First-principles data

According to HSE06 on r2SCAN+rVV10 geometries, wurtzite-structure GaN containing 4.17 at.% magnesium and 4.17 at.% silicon relative to total cations (stress-free, single Ga₄₄Mg₂Si₂N₄₈ special quasirandom structure, collective polarization reversal through the hexagonal-BN-like intermediate) (remark: not checked against measurements) has an energy barrier to polarisation reversal, ΔE_b of 476.5 meV per formula unit.

According to HSE06 on r2SCAN geometries, an O atom (bonded to 2 In, 1 Ga and 1 Zn; 3.51 Å from the defect) at interstitial H (charge +1; as a hydroxyl; nearest metals Ga at 2.4 Å, Zn at 2.7 Å, Zn at 2.8 Å, Zn at 2.9 Å and Ga at 3.0 Å) in amorphous mixed oxide of indium, gallium and zinc in the atomic proportions 3:1:1 (remark: such values missed their lab check; a learned potential made the glass) has a ¹⁷O quadrupole coupling C_Q (eQV_zz/h) of 1.15 MHz.

At the PBEsol level, a single Rh adatom on Rh(111) with W in a quarter of its top layer (remark: the same calculation in r2SCAN+rVV10 missed its lab check on metal adatoms; the added element's arrangement is assumed) shows an energy of adsorption from the free atom (negative for stable adsorption) of -5.931 eV.

At the RPBE//rev-vdW-DF2 level, the reaction O2* → 2 O* on Ru/Si-terminated CsCl-type RuSi(110) precovered with 13.4 O per nm² (0.97 nm² cell) (remark: the surface itself rearranges; the layer rearranges into a lower form than its reference; the layer has a lower arrangement that the search missed; the layer rearranges into a higher form than its reference, and a lower one may exist; may include a further rebuilding of the surface; the path may rise further; only an estimate, as no saddle converged) shows a reverse activation barrier from the separately adsorbed products of 2.89 eV.

According to r2SCAN+rVV10//rev-vdW-DF2, the reaction AlH3F* → AlH2F* + H* on Al/Rh-terminated RhAl(110) (remark: the same calculation in rev-vdW-DF2 missed its lab check) has a forward activation barrier from the adsorbed reactant of 0.07 eV.

According to TASK, a Si dangling bond (backed by three N) with As in place of the Si near the interface of SiO2 on Si3N4 (2.0 Å into the amorphous Si3N4 from interface 1) (remark: one site in one model; a metastable level in HSE06; the glass itself may hold the carrier; the same calculation in HSE06 missed its lab check) has a Fermi level above the amorphous Si₃N₄ VBM at which charge states 0 and -1 have equal formation energy of 4.13 eV.

At the r2SCAN+rVV10 level, a free-standing (111) film of 5 cation layers cut from polar orthorhombic (Pca21) ZrO2 (polar axis c, with 1 × (3 O replaced by 2 N) on each face per 46 Å² cell) (remark: the same calculation in HSE06 missed its lab check; it may have no barrier to the lower form; only metastable; the k-mesh can miss a band edge) shows an ionisation energy from the bulk band edge (polarisation's positive face) of 7.19 eV and an ionisation energy I from bulk E_v at the surface with negative bound charge of 7.03 eV.

According to HISS, a Si vacancy defect in alpha-quartz SiO₂ (space group #154) (overall spin moment 1 μB when the defect charge is -1, 0 μB when it is -2, metastable arrangement when it is -2) (remark: one charge is never the lowest (negative U); one vibration describes it poorly; such barriers missed their lab check, and real ones can be far lower) has a classical barrier for electron capture at charge state -1 (configuration-coordinate diagram) of 1.44 eV, a Marcus-theory energy barrier to electron capture, initial charge -1 of 0.95 eV and an E_b (Marcus), hole capture, q = -2 of 2.11 eV.